{"formula": "hexagonal V2Se3Te", "sg": "P-6m2, #187", "xc": "r²SCAN+D3(BJ)", "lowest optical phonon at the zone centre (negative if imaginary) [cm⁻¹]": 15.79}
{"formula": "Ni4N", "sg": "Pm-3m", "case": "+2.4% biaxial strain in the (001) plane", "xc": "DFT (PBEsol)", "lowest optical phonon at the zone centre (negative if imaginary) [cm⁻¹]": 98.54}
{"formula": "tetragonal CaTiPt2Ga", "sg": "I-4m2, #119", "xc": "HISS", "lowest optical phonon at the zone centre (negative if imaginary) [cm⁻¹]": 97.27}
{"formula": "Ba4SrAu2S7O", "sg": "Cm", "case": "+3% biaxial strain in the (100) plane, other dimensions held", "xc": "DFT (r2SCAN)", "lowest optical phonon at the zone centre (negative if imaginary) [cm⁻¹]": 38.54}
{"formula": "rhombohedral KRhF6", "sg": "R-3, #148", "case": "at 15 GPa", "xc": "DFT (PBEsol)", "lowest optical phonon at the zone centre (negative if imaginary) [cm⁻¹]": 181.4}
{"formula": "monoclinic CaOCl", "sg": "C2/m, #12", "xc": "rev-vdW-DF2", "lowest optical phonon at the zone centre (negative if imaginary) [cm⁻¹]": 96.04}
{"formula": "orthorhombic PbCd3Se3Te", "sg": "Pmm2, #25", "case": "biaxially strained by +1.5% in the (010) plane", "xc": "DFT (r2SCAN)", "lowest optical phonon at the zone centre (negative if imaginary) [cm⁻¹]": 23.46, "mean electronic relative permittivity": 6.810, "long-wavelength refractive index (mean over directions)": 2.610}
{"formula": "tetragonal LaIrGa3", "sg": "I4mm, #107", "case": "in the LaNiGa3 lattice", "xc": "SOGGA", "lowest optical phonon at the zone centre (negative if imaginary) [cm⁻¹]": 61.75}
{"formula": "WPdCo", "sg": "Cmcm", "xc": "PET-OMat-S (machine-learned potential)", "lowest optical phonon at the zone centre (negative if imaginary) [cm⁻¹]": 86.43}
{"formula": "orthorhombic CoBiS", "sg": "Pmn21, #31", "case": "biaxially strained by +2.25% in the (010) plane", "xc": "DFT (r2SCAN)", "lowest optical phonon at the zone centre (negative if imaginary) [cm⁻¹]": 81.37}
{"formula": "CsSrCl3", "sg": "P4/mbm", "xc": "DFT (r2SCAN)", "lowest optical phonon at the zone centre (negative if imaginary) [cm⁻¹]": 10.85, "mean electronic relative permittivity": 2.484, "long-wavelength refractive index (mean over directions)": 1.576, "birefringence (extraordinary less ordinary index)": 0.012}
{"formula": "tetragonal CuScGeS4", "sg": "I-4, #82", "xc": "PET-OMat-S (machine-learned potential)", "lowest optical phonon at the zone centre (negative if imaginary) [cm⁻¹]": 78.14}